DFT results

Within r2SCAN+D4, the (100) surface of alpha-As2Te3 (space group C2/m) is found to have an ionization energy of 4.8 eV. LaBiO3 (lanthanum bismuth oxide) (space group R3c, #161) (temperature: 300) was studied in HSE06, where its lattice thermal conductivity in its best direction at 300 K by the Boltzmann equation in HSE06 equals 3.02 W/(m K), its mean lattice thermal conductivity with one isotope of each element at 300 K by the Boltzmann equation in HSE06 equals 2.79 W/(m K), its share of the heat-carrying phonons' scattering that is by four-phonon collisions at 300 K by the Boltzmann equation in HSE06 equals 7.7 %, its free path beyond which half of the heat is carried at 300 K by the Boltzmann equation in HSE06 equals 22.9 nm, its lattice thermal conductivity along a at 300 K by the Boltzmann equation in HSE06 equals 3.02 W/(m K) and its lattice thermal conductivity along b at 300 K by the Boltzmann equation in HSE06 equals 3.02 W/(m K).